Simulation summary

| Crystal | Case | Theory | Remark | Segregation energy E_seg (zero: solute substituting in bulk WSi2, negative: bound) [eV] |
|---|---|---|---|---|
| Cu on W sites at the (211) twin boundary in C11b WSi2 | substituting on the most open W site, one solute atom per 0.85 nm² | DFT-r2SCAN | not checked against measurements | -0.61 |